DFT results

* Ti2Ta3Mo4 (space group I4/mmm), (110) surface, slab: large: RPBE *CO adsorption energy ΔE from RPBE -2.359 eV